{"formula": "Sn₃Si₄Ge", "sg": "Cm", "xc": "PET-MAD-S 1.6 (machine-learned potential)", "bulk modulus K [GPa]": 60}
{"formula": "TaWMo₂", "sg": "Cmm2", "xc": "DFT (PBE)", "bulk modulus K [GPa]": 254}
{"formula": "Na₂TaNbO₆", "sg": "R3", "xc": "MACE-MPA-0 (machine-learned potential)", "bulk modulus K [GPa]": 111}
{"formula": "In₄Ga₂TeSe₅", "sg": "Cm", "xc": "PET-OMat-S+D3(BJ) (machine-learned potential)", "bulk modulus K [GPa]": 27}
{"formula": "SnGeSi₆O₁₆", "sg": "C2", "xc": "rigid-ion Morse (force field)", "bulk modulus K [GPa]": 8}
{"formula": "Al₃NP₂", "sg": "Pm", "xc": "MACE-MPA-0 (machine-learned potential)", "bulk modulus K [GPa]": 105}
{"formula": "Ir₂PdNiSi₃Ge", "sg": "Pm", "xc": "MACE-MPA-0 (machine-learned potential)", "bulk modulus K [GPa]": 173}
{"formula": "face-centered tetragonal indium", "xc": "PET-OMAD-S (machine-learned potential)", "remark": "doubtful", "bulk modulus K [GPa]": 42, "lab value": "bulk modulus 41.1 GPa (300 K)"}
{"formula": "Hf₆ZrN₇", "sg": "C2/m", "xc": "PET-OMAD-S (machine-learned potential)", "bulk modulus K [GPa]": 263}
{"formula": "InGa2Al2Sb5", "sg": "R3m", "xc": "MACE-MPA-0 (machine-learned potential)", "bulk modulus K [GPa]": 48}
{"formula": "Sc2In3AlN6", "sg": "C2/m", "xc": "DFT (PBEsol)", "bulk modulus K [GPa]": 199}
{"formula": "Hf2ZrTiN4", "sg": "P2/m", "xc": "DFT (PBEsol)", "bulk modulus K [GPa]": 278}
{"formula": "Ti₃CN₂", "sg": "Immm", "xc": "MACE-MPA-0 (machine-learned potential)", "bulk modulus K [GPa]": 285}
{"formula": "HfTi₄VN₆", "sg": "P3m1", "xc": "PET-MAD-S 1.6 (machine-learned potential)", "bulk modulus K [GPa]": 254}
{"formula": "Y₂SeTe₂", "sg": "Amm2", "xc": "DFT-LDA", "bulk modulus K [GPa]": 52}
{"formula": "Sr₃MgSe₄", "sg": "Pm3̄m", "xc": "PET-OMAD-S (machine-learned potential)", "bulk modulus K [GPa]": 46}